DFT results

Hf1 Pd1 Si1 (#62), r2SCAN structure, axes b < a < c by DFT-r2SCAN (remark: its Fermi surface is small, so slight doping could change this greatly) → ρ₀λ product along a (constant mean free path approximation) 179 ×10⁻¹⁶ Ω m², ρλ along the b axis at constant λ 123 ×10⁻¹⁶ Ω m², (ρ₀λ)_c, constant mean free path 227 ×10⁻¹⁶ Ω m², ρλ (constant λ, from direction-averaged σ) 165 ×10⁻¹⁶ Ω m²
α-AlF3(11-20) slab, reaction Al(hfac)2* + F* + Hhfac(g) → Al(hfac)3* + HF(g) at a top Al atom (originally bonded to 5 F), 1.39 nm² cell by HSE06-D3(BJ)//r2SCAN+rVV10 (remark: not checked against measurements; a state may be metastable) → ΔE of ligand uptake 1.59 eV